baddeleyite (ZrO₂), O-site N next to Zr-site La, charge +1, spin 1/2, on the O site with 3 Zr at a mean 2.09 Å, about C1 symmetry, nucleus: Zr with 7 O at 2.06 to 2.33 Å, 3.22 Å from the atom with the most spin
functional: r2SCAN on HSE06 geometries
remark: the isotropic part lacks core polarization; in a test radical the isotropic part was over 25% off the all-electron value
Zr-91 spin-dipolar hyperfine constant A_dip (A∥ = A_iso + 2A_dip): -1.86 MHz